Simulation summary

r²SCAN+rVV10 predicts that Hg3CdTe4 (P-43m) has a volume-specific absorption cross-section σ_abs/V of a small sphere in H₂O (400–700 nm) of 12 μm²/μm³ and a volume-specific absorption cross-section σ_abs/V of a small sphere in H₂O (700–1350 nm) of 2.1 μm²/μm³.
r²SCAN gives Sr3SnGe3 (Cmcm) a volume-specific absorption cross-section σ_abs/V of a small sphere in H₂O (400–700 nm) of 13 μm²/μm³ and a volume-specific absorption cross-section σ_abs/V of a small sphere in H₂O (700–1350 nm) of 5.4 μm²/μm³.
r²SCAN predicts that Ni2Pd4As3 (Amm2) has a volume-specific absorption cross-section σ_abs/V of a small sphere in H₂O (400–700 nm) of 17 μm²/μm³ and a volume-specific absorption cross-section σ_abs/V of a small sphere in H₂O (700–1350 nm) of 6.0 μm²/μm³.
r²SCAN predicts that CaAu5Al2 (Immm) has a volume-specific absorption cross-section σ_abs/V of a small sphere in H₂O (400–700 nm) of 21 μm²/μm³ and a volume-specific absorption cross-section σ_abs/V of a small sphere in H₂O (700–1350 nm) of 2.8 μm²/μm³.